First-principles data

According to r2SCAN, NaTiVN3 in Pc has a net spin moment of 0.00 Bohr magnetons per atom. According to r2SCAN, intermetallic Lu2NiIn2Sn4 in Cmmm has a net spin moment of 0.00 Bohr magnetons per atom. At the r2SCAN level, K3HSe2O8 in C2/m shows a net spin moment of 0.00 Bohr magnetons per atom. At the r2SCAN+rVV10 level, the palladium mercury telluride Pd4Hg5Te in P-4m2 shows a net spin moment of 0.00 Bohr magnetons per atom. According to r2SCAN, intermetallic CaLaNi in Cmcm has a net spin moment of 0.00 Bohr magnetons per atom. At the r2SCAN level, the zirconium nitride Zr4N5 in Cmcm shows a net spin moment of 0.00 Bohr magnetons per atom. According to r2SCAN, the nickel tantalum silicide Ni2TaSi in P2_1 has a net spin moment of 0.00 Bohr magnetons per atom. According to r2SCAN, the rhodium fluoride Rh3F4 in Pm-3n (remark: the magnetic order is undecided) has a net spin moment of 0.00 Bohr magnetons per atom.